Compound, Case, Method, Remark, Result
one N atom replacing one O atom in a-InGaZnO4, "O site with d(O–Ga) = 1.89 Å, d(O–Zn) = 2.07, 2.15 Å and d(O–In) = 2.13 Å in the defect-free cell, εF at CBM, μ = ½E(N2) and ½E(O2)", HISS, "a learned potential made the glass; not checked against measurements, and a related check on crystals missed; a single hole may be bound too weakly; one site in one model", "defect formation energy, q = 0 4.78 eV"
amorphous InGaZnO_x (In/Ga/Zn molar ratio 10/1/1), "In atom (bonded to 6 O at 2.07 to 2.33 Å), sample 2, generated by quenching, no defect introduced", LAK on r2SCAN geometries, "such values missed their lab check, which had only other elements; a learned potential made the glass", ¹¹⁵In quadrupolar coupling constant C_Q 204 MHz
reaction GaCl(PH3)(g) → GaCl(g) + PH3(g), -, CCSD(T)//ωB97X-D3(BJ), not checked against measurements, bond dissociation energy (BDE) at 0 K 0.11 eV
gaseous PO2Cl, name: chlorodioxophosphorus, binary-encounter-Bethe (BEB) theory on Hartree-Fock orbitals with an ωB97M-V threshold, not checked against measurements, peak electron-impact total ionization cross section (TICS) 7.40 Å²; electron energy at the ionization cross section maximum 90 eV
SiO2/GaN system (polar GaN orientations), Ga atom (bonded to 3 N at 1.85 to 1.87 Å; 2.3 Å from the defect's centre; 1.2 Å into the GaN from the interface at the Ga face (0001) of GaN) at a Ga dangling bond (backed by three N) with added H (charge +2; 1.1 Å into the amorphous SiO2 from the interface at the Ga face (0001) of GaN) in a stack, HSE06 ΔSCF, atoms' shifts narrowly missed their lab check; one small model of the interface; the passivant doesn't stay bonded at the defect; a bond of the stack has broken; the defect has rebonded away from its first site, defect-induced shift in the Ga 2p binding energy of the same atom 2.28 eV
"hydroxylated monoclinic HfO2(-111) surface with terminal and bridging OH densities of 2.3 and 2.3 nm⁻², respectively", "reaction O-H* + SiCl4 → O-SiCl3* + HCl (first ligand exchange), 1.31 nm² supercell", ωB97M-V//r2SCAN+rVV10, not checked against measurements, "ΔE_rxn from the separated reactants to the separated products -1.38 eV; E_rxn with the gaseous product still adsorbed, relative to the separated reactants -1.65 eV; desorption energy of the volatile product 0.26 eV"
gas-phase ligand exchange between MoO2F2 and AlI3 to form MoO2FI and AlFI2, -, ωB97X-D3(BJ), -, "d(Mo-F) for the reacting bond of reactant 1 1.84 angstrom; MBO of the reacting Mo–F bond in reactant 1 0.82; Mo partial charge in the first reactant (Hirshfeld scheme) 1.10 e; second reactant's reacting Al–I bond length 2.43 angstrom; MBO(Al–I) for the reacting bond in the second reactant 1.29; q(Al) (Hirshfeld, second reactant) 0.35 e"
B at the Mo Σ3 (111) symmetric tilt GB with [1-10] tilt axis (bcc), one impurity atom per 0.69 nm², r2SCAN, only its sign was checked against measurements, "Rice-Wang strengthening energy per solute atom (positive = strengthening, negative = embrittling), solute left at its as-cleaved site 0.98 eV; solute-induced change in work of separation, without solute migration to a more stable surface site 0.23 J/m^2"